{"formula": "Ru3Sc4BaSb", "sg": "P4/nmm, no. 129", "xc": "r2SCAN meta-GGA", "shear modulus [GPa]": 33, "Young's modulus [GPa]": 84}
{"formula": "Ga2Si2O7", "sg": "C2/c, no. 15", "xc": "r2SCAN meta-GGA", "density [g/cm³]": 4.21, "energy above competing phases [meV/atom]": 27, "cohesive energy [eV/atom]": 5.74}